Computed values

| Crystal | Case | Functional | Remark | Isotropic Si-29 hyperfine coupling of the atom with the most spin (charge state -1) [MHz] |
|---|---|---|---|---|
| silicon vacancy close to the Si(001)/HfSiO4 interface | HfSiO4/Si(001) interface 1 at the upper face of the Si, 3.1 Å deep in Si, site with Si coordination number 4 | hybrid DFT (HSE06) | one site in one model; the defect moves or rebonds away from this site; this method missed its lab check | -149.7 |